{"compound": "WC", "space_group": "P-6m2", "system": "silver diffusion by exchange with a vacancy, C-site substitutional–vacancy pair, vacancy also on the C site", "method": "RPBE on r2SCAN geometries", "remark": "the same calculation in r2SCAN missed its lab check; an upper bound", "activation energy of diffusion at a fixed vacancy concentration [eV]": 2.71}